DFT results

According to r²SCAN+rVV10, the reaction Ga(C2H5)3(g) → Ga(C2H5)2* + C2H5* (dissociative adsorption) at the two atoms of one dimer (bare Si and bare Si) on otherwise H-passivated Si(001)-2×1 surface (surface cell area 2.36 nm²) has a r(Ga-Si), bond formed, in the product geometry of 2.42 Å and a r(C-Si), bond formed, in the product geometry of 1.89 Å.